First-principles data

## H-covered 3C-SiC(001)-2×1, reaction NH2(g) + H* → NH3(g) (abstraction by a radical) at a surface Si atom, 1.52 nm² cell
r²SCAN+rVV10 results
zero-point correction to the transition-state energy (relative to the separated reactants): 0.03 eV
zero-point correction to the reaction energy (from the separated reactants to the separated products): 0.18 eV

## Si₄₀O₇₀ model of amorphous SiOₓ with x = 1.75, reaction Si-Si + HBr → Si-Br + H-Si of one molecule with one Si-Si bond, one 2.3 Å Si–Si bond chosen for a low-energy product, attacked Si bonded to 3 O and 1 Si, leaving Si bonded to 3 O and 1 Si at 110°, 110° and 111° to the bond
r²SCAN+rVV10 results
remark: the glass is a bond-switching model; other bonds change too
zero-point correction to the transition-state energy (relative to the free gas and the empty glass): 0.01 eV